Compound	System	Functional	Remark	Result
S-doped anatase TiO$_2$ (1 S replacing O per 16 f.u.)	P1 crystal, free of mechanical stress	r2SCAN+rVV10	not checked against measurements	shortest unit-cell edge 3.776 Å; intermediate unit-cell dimension 3.815 Å; largest of the lattice constants a, b and c 9.593 Å; V$_{cell}$/Z 34.55 Å³; maximum displacement from an ideal lattice site 0.77 Å
orthorhombic Hf0.5Zr0.5O2 between W(001) electrodes with 6.0 more O per nm²	O atom (bonded to 2 Zr at 2.06 to 2.49 Å and 2 Hf at 2.16 to 2.23 Å; 2.3 Å from the defect's centre; 4.3 Å into the orthorhombic Hf0.5Zr0.5O2 from the electrode's outer plane that the polarization points towards) at an O vacancy (2.1 Å into the orthorhombic Hf0.5Zr0.5O2 from the electrode's outer plane that the polarization points towards) in a stack	PBEsol ΔSCF on r2SCAN geometries	atoms' shifts narrowly missed their lab check; one small model of the interface; the stack has a lower, rebuilt form	O 1s CLS vs. the same atom with the defect absent 0.48 eV; initial-state component of the O 1s CLS vs. the same atom in the defect-free cell 0.60 eV; O 1s chemical shift due to final-state effects, relative to the same atom in the defect-free system -0.12 eV